crystal	system	method	remark	energy of reaction for ligand uptake [eV]
a-SiO2 with free OH at 1.4 per nm²	reaction Si(acnac)* + Hacnac(g) → Si(acnac)2* + H* (on O) (acnac = 4-iminopent-2-en-2-olate) at a top Si atom (originally bonded to 4 O), 1.45 nm^2 surface supercell	RPBE//r²SCAN+rVV10	not checked against measurements; a state may be metastable; another Si also takes a fifth neighbour, which the equation doesn't show; one patch of a glass that a learned potential made; the site is in a strained three-membered ring; the surface is metastable, as it has a lower form	-0.09
amorphous HfOF2	reaction Hf* + pyridine(g) → Hf(py)* (py = pyridine) at a top Hf atom (originally bonded to 6 F), 1.39 nm² cell	HSE06-D3(BJ)//r²SCAN+rVV10	not checked against measurements; a state may be metastable; one site of one small amorphous model	-1.35
GaF3(01-12) with one added GaF3 unit	reaction Ga(NMe2)* + F* + Ga(NMe2)3(g) → Ga(NMe2)2* + GaF(NMe2)2(g) at the added Ga atom (originally bonded to 6 F), 2.01 nm² cell	ωB97M-V//r²SCAN+rVV10	not checked against measurements; a state may be metastable	-1.04
YF3(010) + 1 YF3 unit	reaction Y(acac)2* + F* + Hacac(g) → Y(acac)3* + HF(g) at the added Y atom (originally bonded to 6 F), 1.66 nm^2 surface supercell	rev-vdW-DF2//r²SCAN+rVV10	not checked against measurements	0.21